Computed values

With DFT (r2SCAN), we obtain for an O atom (bonded to 1 In and 2 Ga; 3.31 Å from the defect) at an O vacancy (charge +2; the missing O was bonded to 2 In and 2 Ga; nearest metals Ga at 2.2 Å, In at 2.4 Å, In at 2.5 Å, Ga at 3.0 Å and Ga at 3.3 Å) in amorphous multicomponent oxide with In, Ga and Zn cations in a mole ratio of 2:3:1 (remark: such values missed their lab check; a learned potential made the glass) a ¹⁷O quadrupole coupling C_Q (eQV_zz/h) of 5.71 MHz and an asymmetry ηQ of the quadrupole coupling tensor of 0.39.
With DFT (r2SCAN), we obtain for a vacancy of Si next to interstitial F in 4H-SiC (space group P63mc) (4H polytype, charge -1, Cs symmetry, atom: the defect's F, with 1 C as neighbours) (remark: the ground state's spin is unsure) an on-site IFC along the stiffest principal axis (rest of the lattice fixed) of 26.7 eV/Å², a second-largest eigenvalue of the single-atom Hessian (all other atoms frozen) of 3.60 eV/Å² and an on-site IFC (softest axis, other atoms fixed) of 3.13 eV/Å².
Calculations on an ordered monolayer of the sulfonic acid C6H6O3S (R-SO3H → RSO3* + ½ H2, R = phenyl) on unmodified tantalum (110) (Γ = 4.35 molecules nm⁻², 2/cell) with r2SCAN+rVV10 on rev-vdW-DF2 geometries (remark: not checked against measurements) yield a ΔE_rxn per molecule (vs uncoated surface + gas, negative if favourable) of -3.13 eV and a work function Φ of the uncoated substrate of 5.00 eV.
Calculations on a nearest-neighbor Ge_{Si}–Ge_{Si} pair in beta-silicon nitride (space group P63/m) (N↑ − N↓ equivalent to 1 μB at q = -1 and 0 μB at q = -2, higher-lying local minimum at q = -1) with DD-r2SCAN + one-dimensional multiphonon theory with HSE06 coupling (remark: it has rearranged away from the named sites; one charge is never the lowest (negative U); from an extrapolated curve; such values missed their lab check badly, and real capture can be far faster) yield a σn(T = 300 K) for direct multiphonon capture of an electron at a defect of charge -1 of 3.4e-21 cm².
Calculations on a Ga atom (bonded to 4 O; 3.56 Å from the defect) at an O vacancy (charge +2; the missing O was bonded to 2 Ga and 1 Zn; nearest metals Ga at 1.6 Å, Ga at 2.4 Å, Zn at 2.8 Å, Ga at 3.4 Å and Ga at 3.6 Å) in amorphous GaZnO_x (Ga/Zn = 5/1) with DFT (r2SCAN) (remark: not checked against measurements; a learned potential made the glass; without the cell's charged background, about 0.2 eV higher per unit of positive charge; with the core hole its sign may differ) yield a Ga 1s binding energy shift in the initial-state approximation, relative to the Ga mean in the pristine film of -0.28 eV and a Ga 1s BE shift (initial state only, same atom, defective minus pristine) of 0.12 eV.
With rev-vdW-DF2, we obtain for H2O* → OH* + H* on Rh(211) precovered with 2.8 CH2CHCH2/nm² (1.07 nm² surface supercell) (remark: not checked against measurements) an energy change of the surface reaction, each species adsorbed on its own of -0.24 eV.
Calculations on the reaction OH* + EtOH → OEt* + H2O (surface group's replacement) on bixbyite-structure In2O3(111) surface hydroxylated with 3.4 bridge-bonded OH per nm² (surface cell area 1.78 nm²) with rev-vdW-DF2//r2SCAN+rVV10 (remark: not checked against measurements) yield an energy of adsorption before reaction, with negative values for bound states of -1.10 eV, an energy of the separated products relative to the separated reactants of -0.11 eV, a product-complex energy relative to the separated reactants (products adsorbed, not yet desorbed) of -0.87 eV and an energy required to desorb the gaseous product of 0.76 eV.
With TASK, we obtain for substitutional nitrogen (N_O) near the interface in an amorphous HfO2-on-In3GaZn2O8 stack, both layers amorphous (site with 1 Ga, 1 Hf and 1 Zn neighbors in amorphous In3GaZn2O8, 0.5 Å away from interface 1) (remark: one site in one model; one charge is only metastable; the glass itself may hold the carrier; the same calculation in HSE06 missed its lab check) an Et − Ev (+1/0), a-In3GaZn2O8 of -0.02 eV.